DFT results

We ran r2SCAN+SOC on a neutral Pt-on-Pd antisite in ScPtPd2 in P4/mmm (32-atom cell, from the pure elements) (remark: doubtful: it includes the strain energy of another functional's geometry) and found that its E_form is -0.3 eV.
When a neutral missing vanadium atom (site 1 of 3) in TiV3In2C2 in P3m1 (32-atom cell, from the pure elements) is calculated with PBEsol, the E_form is 3.4 eV.
When a neutral missing Zn atom in Ag2ZnAsS4 in I-4 (32-atom cell, from the pure elements) is calculated with r2SCAN, the E_form is 1.1 eV.
We ran rSCAN on a neutral Nb-on-Hf antisite (site 1 of 3) in Hf3NbC2Si2 in P3m1 (32-atom cell, from the pure elements) (remark: doubtful: it includes the strain energy of another functional's geometry) and found that its E_form is 0.4 eV.
When neutral interstitial N in Rh2NiAl in P4/mmm (32-atom cell, from the pure elements) is calculated with PBEsol, the E_form is 1.1 eV.
We ran PBEsol on the neutral Ba self-interstitial in Ba2Sr3Ga5Sn in P-6m2 (33-atom cell, from the pure elements) and found that its E_form is 3.0 eV.
When a neutral missing Sc atom (site 1 of 5) in Y3Sc5N8 in Pm (32-atom cell, from the pure elements) is calculated with AM05 (remark: doubtful: it includes the strain energy of another functional's geometry), the E_form is 10.1 eV.
We ran SOGGA on neutral interstitial Cu in RaB2PbO6 in R-3 (30-atom cell, from the pure elements) (remark: doubtful: it includes the strain energy of another functional's geometry) and found that its E_form is 1.4 eV.
We ran PET-OMat-S (machine-learned potential) on a neutral Ga-on-Al antisite (site 3 of 3) in InGa3Al4As8 in C2 (32-atom cell, from the pure elements) and found that its E_form is 0.3 eV.
When a neutral missing Ag atom (site 2 of 2) in CsRbAg2HfSe4 in P2 (36-atom cell, from the pure elements) is calculated with TM (remark: doubtful: it includes the strain energy of another functional's geometry), the E_form is 1.2 eV.
When a neutral missing Se atom (site 3 of 3) in Cd7Se5Te2 in I-4m2 (28-atom cell, from the pure elements) is calculated with MACE-MPA-0 (machine-learned potential), the E_form is 2.2 eV.
We ran PBEsol on a neutral missing Mo atom in NbW3Mo2 in P4/mmm (24-atom cell, from the pure elements) and found that its E_form is 3.7 eV.
We ran r2SCAN on the neutral Lu self-interstitial in Lu4Rh7Ge6 in Im-3m (34-atom cell, from the pure elements) (remark: doubtful) and found that its E_form is 4.1 eV.
We ran PBEsol on a neutral Ni-on-Y antisite (14-fold site) in Y5Ni2Bi in Fmmm (32-atom cell, from the pure elements) and found that its E_form is 0.2 eV.
When a neutral missing Pb atom (next to 1 S and 3 Te) in Pb3Cd5S6Te2 in Cm (32-atom cell, from the pure elements) is calculated with MACE-MPA-0 (machine-learned potential), the E_form is 1.1 eV.
When a neutral missing Si atom (site 1 of 3) in La2Pt3AgSi4 in P-4m2 (40-atom cell, from the pure elements) is calculated with MS1 (remark: doubtful: it includes the strain energy of another functional's geometry), the E_form is 2.0 eV.
We ran HSE06 on a neutral missing Cl atom in Ag2ZnCl4 in I-4 (35-atom cell, from the pure elements) (remark: doubtful: it includes the strain energy of another functional's geometry) and found that its E_form is 3.1 eV.
We ran PBEsol on a neutral missing Ta atom in Hf3TaC2N2 in Cmmm (32-atom cell, from the pure elements) and found that its E_form is 2.9 eV.
We ran LDA on a neutral H interstitial in BaZrSiO5 in C2/c (32-atom cell, from the pure elements) (remark: doubtful: it includes the strain energy of another functional's geometry) and found that its E_form is 2.3 eV.
When a neutral Se-on-S antisite (site 1 of 3) in Zn3Al2S5Se in R3 (33-atom cell, from the pure elements) is calculated with r2SCAN, the E_form is 0.4 eV.
When a neutral Ba-on-Sr antisite in Ba3Sr2Ca in Cmmm (24-atom cell, from the pure elements) is calculated with MACE-MPA-0 (machine-learned potential), the E_form is 0.0 eV.
We ran OFR2 on a neutral missing Ti atom in HfTiAl4 in F-43m (48-atom cell, from the pure elements) (remark: doubtful: it includes the strain energy of another functional's geometry) and found that its E_form is 2.7 eV.
We ran HSE06 on a neutral missing Sn atom (site 6 of 6) in Sn3Ge2 in C2 (30-atom cell, Ge-rich) (remark: doubtful: it includes the strain energy of another functional's geometry) and found that its E_form is 2.6 eV.
When a neutral Cd-on-Na antisite (site 2 of 2) in Na2CdSnCl6 in R3 (30-atom cell, from the pure elements) is calculated with LDA (remark: doubtful: it includes the strain energy of another functional's geometry), the E_form is 3.3 eV.